| Compound | Symmetry | Theory | Remark | Enthalpy of formation [eV/atom] |
|---|---|---|---|---|
| Mo2VB2 | P4/mbm | DFT (LDA) | doubtful: it includes the strain energy of another functional's geometry | -0.6 |